Ge(100)-(2×1), with one OH and one H on each dimer, and every OH on the same side of the row, band of the bend of GeH bonded to three Ge (2 modes per cell) at the reacting site before the step O-H* + MoO2Cl2 → O-MoO2Cl* + HCl, 1.3 nm² cell; r2SCAN+rVV10; intensity-weighted harmonic frequency ΣI_iω_i/ΣI_i 546 cm^-1; harmonic freq. (deuterated, H → D) 390 cm^-1
zinc blende BN, vanadium-for-B substitution, in its lowest form at each charge; hybrid DFT (HSE06) (remark: not checked against measurements); (+1/0) charge transition level above the VBM at -1.5% hydrostatic volume change 1.952 eV; (+1/0) charge transition level above the VBM at +1.5% hydrostatic volume change 1.893 eV; ε(+1/0) − E<sub>VBM</sub> at -2% (001) biaxial strain, lowest-energy orientation 1.971 eV; ε(+1/0) − E<sub>VBM</sub> at +2% (001) biaxial strain, lowest-energy orientation 1.732 eV; (+1/0) charge transition level above the VBM at -1% strain under uniaxial stress along [110], most favorable defect orientation 1.908 eV; (+1/0) charge transition level above the VBM at +1% strain under uniaxial stress along [110], most favorable defect orientation 1.872 eV
low-density non-crystalline InGaZnO<sub>4</sub> (mass density 5.24 g/cm³), In atom (bonded to 6 O at 2.12 to 2.36 Å), defect-free, quenched sample 2; LAK on r2SCAN geometries (remark: such values missed their lab check, which had only other elements; a learned potential made the glass); ¹¹⁵In NMR quadrupolar coupling parameter C_Q 98 MHz
α-cristobalite SiO2(101) with 4.9 F per nm², ligand transfer F* + Al(CH3)3 → CH3* + AlF(CH3)2, which hands CH3 to a top Si atom (originally bonded to 3 O and 1 F), 1.63 nm² cell; r2SCAN+rVV10; carbon-silicon distance in the transition-state geometry, for the bond that forms 2.33 Å; aluminum-fluorine distance in the transition-state geometry, for the bond that forms 1.89 Å; aluminum-carbon distance in the transition-state geometry, for the bond that breaks 2.06 Å; fluorine-silicon distance in the transition-state geometry, for the bond that breaks 1.70 Å; lower bound on the barrier's imaginary frequency along the reaction coordinate at the transition state 120 cm^-1
gaseous RuO3F⁻, triplet, anion of: fluorotrioxoruthenium; PBE0-D3(BJ)//ωB97X-D3(BJ) (remark: the singlet is spin-contaminated, so the true gap is probably about twice this); singlet–triplet electronic energy gap (E<sub>S</sub> − E<sub>T</sub>) 0.25 eV
the gas-phase reaction [Zn(NH2)2]2 → 2 Zn(NH2)2; a collision-limit estimate on ωB97M-V//PBE0-D3(BJ) (remark: not checked against measurements); upper-limit estimate of log10(k<sub>∞</sub> / s⁻¹) at T = 200 °C 3.8; upper-limit estimate of log10(k<sub>∞</sub> / s⁻¹) at T = 300 °C 6.4; upper-limit estimate of log10(k<sub>∞</sub> / s⁻¹) at T = 400 °C 8.3
the gas-phase dissociative ionization e⁻ + SiCl3(acac) → SiCl2(acac)⁺ + Cl + 2 e⁻, acac: acetylacetonato; PBE0-D3(BJ)//ωB97X-D3(BJ) (remark: not checked against measurements); thermodynamic threshold energy at 0 K 8.91 eV
α-Al<sub>2</sub>O<sub>3</sub> (R-3c, #167), nearest-neighbor Va<sub>O</sub>–Mg<sub>Al</sub> pair, charge -1, atom: Mg with 5 O at 1.96 to 2.19 Å, part of the defect; DFT (r2SCAN) (remark: the vacancy's electrons may be shared out unevenly); ground-state q<sub>Bader</sub>(Mg) 1.63 e
Cl<sub>2</sub> adsorbate on a bare m-ZrO<sub>2</sub>(-111) slab, coverage 0.75 per nm², intact; r2SCAN+rVV10 (remark: at best metastable, as a reacted form is lower in r2SCAN+rVV10); deformation energy of the surface 0.09 eV; ΔE<sub>def</sub> of the adsorbate 0.06 eV; interaction energy of the deformed adsorbate and surface -0.89 eV; nonlocal vdW term of the adsorption energy -0.24 eV; ΔZPVE upon adsorption 0.02 eV; harmonic wavenumber of the highest-frequency adsorbate mode 411 cm^-1
Zr-doped InGaZnO<sub>4</sub> (R3m, 25% of In sites substituted, 3.1×10²¹ cm⁻³), crystal with Ga and Zn in separate layers, periodic array of neutral dopants, at the undoped r2SCAN lattice, no spin-orbit coupling; DFT (r2SCAN) (remark: the same calculation in HSE06 missed its lab check); electron optical mass 0.743 m_0; unscreened plasma frequency 2.38 eV
the gas-phase reaction CuCp(CNMe) → CuCp + CNMe, CNMe: methyl isocyanide; a collision-limit estimate on ωB97M-V//PBE0-D3(BJ) (remark: not checked against measurements; unsure, as CCSD(T) disagrees); upper-limit estimate of log10(k<sub>∞</sub> / s⁻¹) at T = 200 °C -4.6; upper-limit estimate of log10(k<sub>∞</sub> / s⁻¹) at T = 300 °C -0.8; upper-limit estimate of log10(k<sub>∞</sub> / s⁻¹) at T = 400 °C 1.9
H<sub>2</sub>S on an otherwise clean Ru(0001) surface, coverage 0.99 per nm², intact; r2SCAN+rVV10 (remark: at best metastable, as a reacted form is lower in r2SCAN+rVV10); deformation energy of the surface 0.11 eV; ΔE<sub>def</sub> of the adsorbate 0.02 eV; interaction energy of the deformed adsorbate and surface -1.46 eV; nonlocal vdW term of the adsorption energy -0.27 eV; ΔZPVE upon adsorption 0.09 eV; harmonic wavenumber of the highest-frequency adsorbate mode 2455 cm^-1
bare, unpassivated (001) surface of the C54 polymorph of TiSi<sub>2</sub>, surface Ti atom (bonded to 2 H and 8 Si, and to C of the adsorbate; level with the adsorbate-free surface's top heavy atom) beside intact adsorbed Pt(MeCp)Me3, coverage 0.64 per nm²; RPBE ΔSCF on r2SCAN+rVV10 geometries (remark: its lab check passed, but had no case like this; the thin slab distorts; the surface is metastable, as it has a lower form; partly dissociated, with a bond stretched by over 18%; at best metastable, as a reacted form is lower); Ti 2p3/2 core-level shift with respect to the substrate line 0.62 eV
dissociation of adsorbed CHCHCHC into adsorbed CCHCHC and H on W(110); rev-vdW-DF2 (remark: this method missed its lab check); activation barrier relative to the adsorbed reactant 0.63 eV
a (111) superlattice of perovskite SrTiO3 and CaZrO3, 1 and 1 cation planes in turn, stress-free, space group Pc, pseudocubic axes a ≤ b ≤ c, single domain at 0 K and fixed strain; r2SCAN+rVV10 with PBEsol's Born charges and ε∞ (remark: this method missed its lab check; the cell is polar, so this may be a frozen ferroelectric's response; omits the quantum motion that keeps real SrTiO3 non-polar); lowest principal static dielectric constant 53.2; intermediate principal value of the static permittivity tensor 59.5; largest principal component of the total (electronic + ionic) static dielectric tensor 62.6
dissociation of adsorbed BHF into adsorbed BF and H on Ir(111); optB88-vdW//rev-vdW-DF2 (remark: the same calculation in rev-vdW-DF2 missed its lab check; the saddle is mainly another motion than the bond's breaking); activation barrier relative to the adsorbed reactant 0.08 eV
a-InZnO (In:Zn = 1:3), O atom (bonded to 4 Zn; 3.85 Å from the defect) at interstitial H (charge -1; as a hydroxyl; nearest metals In at 2.3 Å, Zn at 2.4 Å, Zn at 2.6 Å, In at 2.7 Å and Zn at 2.7 Å); DFT (r2SCAN) (remark: such values missed their lab check; a learned potential made the glass; it may ionize in a larger cell; metals trap two of the electrons, and in HSE06 such forms are almost never as stable as charge +1); ¹⁷O C_Q -2.24 MHz; asymmetry parameter η of the electric field gradient tensor 0.58
intermediate in the aqueous cleavage of the Si-F bond of Si(OH)2F-F by OH⁻, 3 further explicit waters, etchant at 1 mol/L, associative path; at this point: adduct; B3LYP-D4/C-PCM; distance between the central Si and the leaving F 1.738 Å
Al (Fm-3m, #225), brittle cleavage on a (111) plane containing an interstitial hydrogen layer, 14.52 H per nm² or 1 per primitive cell of the plane, neutral cell, cut between atomic planes 2.30 Å apart; DFT (r2SCAN) (remark: the guests by themselves already part the crystal); rigid decohesion energy at an opening of 2.2 Å 1.749 J/m2; energy per unit area to pull the two halves far apart without relaxation 1.929 J/m2
Ti (P63/mmc), randomly placed interstitial B atoms, 6.2 per 100 lattice sites; DFT-PBEsol; DOS at E<sub>F</sub> 1.0 states/(eV atom)
N<sub>2</sub>H<sub>4</sub>* → 2 NH<sub>2</sub>* on Br-precovered Mo(110) (6.2 Br/nm²), 1.12 nm² cell; optB88-vdW//rev-vdW-DF2 (remark: the same calculation in rev-vdW-DF2 missed its lab check on clean surfaces' barriers; any barrier to entering the layer is left out); transition-state energy relative to the gas-phase reactant -1.05 eV
Cl-adsorbed GaAs(110) (θ = 3.0 Cl/nm², initially adsorbate-free surface), 1.35 nm² cell; r2SCAN+rVV10 (remark: a rebuilt layer, which a real surface needn't reach); pre-modification mean Bader charge of surface Ga that becomes bonded to 1 added Cl 0.69 e; mean Bader charge of surface Ga bonded to 1 added Cl, after modification 0.90 e; average initial length of the Ga–As back bonds left unbroken by the modification, for surface Ga atoms that bond to 1 added Cl 2.431 Å; d<sub>bb</sub>(Ga–As), mean over intact back bonds, after modification, surface Ga bonded to 1 added Cl 2.502 Å
a shorted capacitor of wurtzite AlN (0001) between Al(111) electrodes, 8 cation planes thick, fcc Al strained to fit the film, abrupt single-domain model, polarized from bottom to top, with one N moved from the film's outermost layer into the electrode at the bottom interface, one per 58 Å², neutral cell, planes counted from the interface that the polarization points away from; r2SCAN+rVV10 (remark: not checked against measurements; an electrode reconstructed); out-of-plane polar cation–anion displacement δ<sub>z</sub> in cation plane 7 0.59 Å; out-of-plane polar cation–anion displacement δ<sub>z</sub> in cation plane 8 0.62 Å
a-InGaZnO (In:Ga:Zn = 1:1:4), O atom (bonded to 4 Zn; 3.19 Å from the defect) at an O vacancy (charge 0; the missing O was bonded to 4 Zn; nearest metals Zn at 1.5 Å, Zn at 1.8 Å, Zn at 1.9 Å, Zn at 2.8 Å and Zn at 3.3 Å); HSE06 on r2SCAN geometries (remark: such values missed their lab check; a learned potential made the glass); ¹⁷O C_Q 3.80 MHz